| Crystal | Space group | Case | Theory | Mean atomic volume [Å3/atom] |
|---|---|---|---|---|
| Au3AgCu2 | P4/mmm | - | DFT (PBEsol) | 15.1 |
| ZnHfN2 | R-3m | - | PET-MAD-S 1.6 (machine-learned potential) | 11.0 |
| LaZrZn2Sb2 | P-3m1 | - | SevenNet-0 (machine-learned potential) | 24.3 |
| Ba4In5GaSi2 | Imm2 | - | PET-OMat-S (machine-learned potential) | 33.1 |
| Cs2AgCl7 | I4/mmm | +2.4% uniaxial strain parallel to [001] | BEEF-vdW | 34.9 |
| W2FeB2 | Immm | - | PET-OMAD-S (machine-learned potential) | 10.1 |
| TaPd | P4/nmm | -0.8% uniaxial strain parallel to [100] | MS-B86bl | 16.2 |
| Sr2Bi2O2Te3 | C2/m | - | SevenNet-l3i5 (machine-learned potential) | 28.7 |